| compound | space group | system | theory | remark | isotropic hyperfine constant a of yttrium-89 [MHz] | anisotropic ⁸⁹Y hyperfine parameter b (A∥ = a + 2b) [MHz] |
|---|---|---|---|---|---|---|
| cubic Y₂O₃ | Ia3̄, #206 | defect pair of a N-for-O substitution and a N-for-O substitution (N_O–N_O), charge -1, spin 1/2, about C2 symmetry, nucleus: Y with 2 N at 2.25 to 2.26 Å and 4 O at 2.30 to 2.35 Å, 2.25 Å from the atom with the most spin | HSE06 | this charge is never the stable one; the isotropic part lacks core polarization | 12.9 | 0.17 |